First-principles data

crystal & symmetry & functional & remark & energy of mixing from WMo3S5Se3 and WMo3Te5Se3 in the Pm structure [meV/atom] \\
\hline
Mo$_3$WTe$_3$S$_2$Se$_3$ & Pm & PET-OMAD-S (machine-learned potential) & doubtful: it includes the strain energy of another functional's geometry & 15.59 \\